First-principles data

GGA-PBEsol gives the B_C-v_C complex in 3C-silicon carbide (space group F-43m) (minimum-energy geometry along the jump path) (remark: not checked against measurements) a minimum eigenvalue of the elastic dipole tensor P(q = +1), electron chemical potential at the VBM (positive for a defect that expands the host) of 2.8 eV, an intermediate principal value of the elastic dipole tensor (positive = expansive) for charge state +1, Fermi level at the VBM of 5.6 eV and a most positive principal value of the elastic dipole tensor for charge state +1, Fermi level pinned at the VBM (positive for an expansive defect) of 7.4 eV.
r²SCAN predicts that the point defect W_Zr in monoclinic zirconium dioxide (space group P21/c) (lowest-energy configuration for each charge state) (remark: the supercell may bias an open shell's anisotropy; not checked against measurements) has a minimum eigenvalue of the elastic dipole tensor P(q = +1), electron chemical potential at the VBM (positive for a defect that expands the host) of -10.3 eV, an intermediate principal value of the elastic dipole tensor (positive = expansive) for charge state +1, Fermi level at the VBM of -5.7 eV and a most positive principal value of the elastic dipole tensor for charge state +1, Fermi level pinned at the VBM (positive for an expansive defect) of -3.2 eV.
r²SCAN gives the F_O-v_Ga complex in β-gallium(III) oxide (lowest-energy configuration for each charge state) (remark: not checked against measurements) a minimum eigenvalue of the elastic dipole tensor P(q = -2), electron chemical potential at the VBM (positive for a defect that expands the host) of -15.2 eV, an intermediate principal value of the elastic dipole tensor (positive = expansive) for charge state -2, Fermi level at the VBM of 3.9 eV and a most positive principal value of the elastic dipole tensor for charge state -2, Fermi level pinned at the VBM (positive for an expansive defect) of 6.4 eV.
HSE gives the O_N-O_N complex in beta-silicon nitride (lowest-energy configuration for each charge state) (remark: not checked against measurements) a P_min (q = 0), lowest principal value of the elastic dipole tensor P_ij (P > 0 for expansion) of 2.1 eV, an intermediate principal elastic dipole component, charge 0 (sign convention: positive = expansive) of 11.7 eV and a maximum eigenvalue of the elastic dipole tensor P_ij for q = 0 (positive = expansive) of 20.5 eV.
r²SCAN predicts that the point defect Mo_i in monoclinic hafnia (space group P21/c) (lowest-energy configuration for each charge state) (remark: the supercell may bias an open shell's anisotropy; not checked against measurements) has a minimum eigenvalue of the elastic dipole tensor P(q = +2), electron chemical potential at the VBM (positive for a defect that expands the host) of -3.3 eV, an intermediate principal value of the elastic dipole tensor (positive = expansive) for charge state +2, Fermi level at the VBM of 14.6 eV and a most positive principal value of the elastic dipole tensor for charge state +2, Fermi level pinned at the VBM (positive for an expansive defect) of 22.5 eV.
GGA-PBEsol gives interstitial P in α-Al2O3 (space group R-3c) (in the lowest form on its migration path) (remark: a rival form or path lies close; not checked against measurements) a minimum eigenvalue of the elastic dipole tensor P(q = -1), electron chemical potential at the VBM (positive for a defect that expands the host) of 15.1 eV, an intermediate principal value of the elastic dipole tensor (positive = expansive) for charge state -1, Fermi level at the VBM of 42.6 eV and a most positive principal value of the elastic dipole tensor for charge state -1, Fermi level pinned at the VBM (positive for an expansive defect) of 51.3 eV.
HSE predicts that the Li_Zn-H_i complex in IGZO (space group P2/m) (no cation disorder, lowest-energy defect geometry at each charge) (remark: the supercell may bias an open shell's anisotropy; not checked against measurements) has a minimum eigenvalue of the elastic dipole tensor P(q = +1), electron chemical potential at the VBM (positive for a defect that expands the host) of -0.7 eV, an intermediate principal value of the elastic dipole tensor (positive = expansive) for charge state +1, Fermi level at the VBM of 1.7 eV and a most positive principal value of the elastic dipole tensor for charge state +1, Fermi level pinned at the VBM (positive for an expansive defect) of 7.1 eV.
DD-r²SCAN gives the P_Ge-O_i complex in germanium-I (lowest-energy configuration for each charge state) a minimum eigenvalue of the elastic dipole tensor P(q = +1), electron chemical potential at the VBM (positive for a defect that expands the host) of 0.1 eV, an intermediate principal value of the elastic dipole tensor (positive = expansive) for charge state +1, Fermi level at the VBM of 0.5 eV and a most positive principal value of the elastic dipole tensor for charge state +1, Fermi level pinned at the VBM (positive for an expansive defect) of 13.6 eV.
r²SCAN gives the v_Ga-F_i complex in wurtzite gallium nitride (space group P63mc) (lowest-energy configuration for each charge state) (remark: not checked against measurements) a minimum eigenvalue of the elastic dipole tensor P(q = -1), electron chemical potential at the VBM (positive for a defect that expands the host) of 5.1 eV, an intermediate principal value of the elastic dipole tensor (positive = expansive) for charge state -1, Fermi level at the VBM of 8.3 eV and a most positive principal value of the elastic dipole tensor for charge state -1, Fermi level pinned at the VBM (positive for an expansive defect) of 11.9 eV.
HSE gives B on Si's site next to interstitial Cu in α-quartz SiO2 (space group P3221) (in its lowest form at each charge) (remark: not checked against measurements) a P_min (q = 0), lowest principal value of the elastic dipole tensor P_ij (P > 0 for expansion) of -3.3 eV, an intermediate principal elastic dipole component, charge 0 (sign convention: positive = expansive) of -2.2 eV and a maximum eigenvalue of the elastic dipole tensor P_ij for q = 0 (positive = expansive) of 1.9 eV.
DD-r²SCAN predicts that C on O's site next to F on O's site in HfZrO4 (space group Pc) (an ordered alloy, in its lowest form at each charge) (remark: not checked against measurements) has a minimum eigenvalue of the elastic dipole tensor P(q = +1), electron chemical potential at the VBM (positive for a defect that expands the host) of 3.6 eV, an intermediate principal value of the elastic dipole tensor (positive = expansive) for charge state +1, Fermi level at the VBM of 11.2 eV and a most positive principal value of the elastic dipole tensor for charge state +1, Fermi level pinned at the VBM (positive for an expansive defect) of 15.7 eV.
r²SCAN predicts that the As_Si-Zn_Si complex in silicon-I (lowest-energy configuration for each charge state) has a P_min (q = 0), lowest principal value of the elastic dipole tensor P_ij (P > 0 for expansion) of -2.5 eV, an intermediate principal elastic dipole component, charge 0 (sign convention: positive = expansive) of 4.5 eV and a maximum eigenvalue of the elastic dipole tensor P_ij for q = 0 (positive = expansive) of 4.6 eV.
GGA-PBEsol predicts that the In_Zn-v_Zn complex in B4 zinc oxide (minimum-energy geometry along the jump path) (remark: a rival form or path lies close; not checked against measurements) has a minimum eigenvalue of the elastic dipole tensor P(q = -1), electron chemical potential at the VBM (positive for a defect that expands the host) of -0.7 eV, an intermediate principal value of the elastic dipole tensor (positive = expansive) for charge state -1, Fermi level at the VBM of 5.3 eV and a most positive principal value of the elastic dipole tensor for charge state -1, Fermi level pinned at the VBM (positive for an expansive defect) of 5.6 eV.
HSE gives the point defect N_O in hafnium silicate (space group I41/amd) (lowest-energy configuration for each charge state) (remark: not checked against measurements) a minimum eigenvalue of the elastic dipole tensor P(q = -1), electron chemical potential at the VBM (positive for a defect that expands the host) of 3.5 eV, an intermediate principal value of the elastic dipole tensor (positive = expansive) for charge state -1, Fermi level at the VBM of 4.1 eV and a most positive principal value of the elastic dipole tensor for charge state -1, Fermi level pinned at the VBM (positive for an expansive defect) of 7.4 eV.
HSE predicts that the Zn_La-v_La complex in A-type lanthana (minimum-energy geometry along the jump path) (remark: the pair may not be bound; a rival form or path lies close; not checked against measurements) has a minimum eigenvalue of the elastic dipole tensor P(q = -4), electron chemical potential at the VBM (positive for a defect that expands the host) of 1.1 eV, an intermediate principal value of the elastic dipole tensor (positive = expansive) for charge state -4, Fermi level at the VBM of 5.6 eV and a most positive principal value of the elastic dipole tensor for charge state -4, Fermi level pinned at the VBM (positive for an expansive defect) of 6.1 eV.
DD-r²SCAN predicts that the point defect C_As in CuAu-I ordered InGaAs2 (ordered phase of the alloy, minimum-energy defect configuration at each q) (remark: not checked against measurements) has a minimum eigenvalue of the elastic dipole tensor P(q = -1), electron chemical potential at the VBM (positive for a defect that expands the host) of -14.0 eV, an intermediate principal value of the elastic dipole tensor (positive = expansive) for charge state -1, Fermi level at the VBM of -11.7 eV and a most positive principal value of the elastic dipole tensor for charge state -1, Fermi level pinned at the VBM (positive for an expansive defect) of -10.4 eV.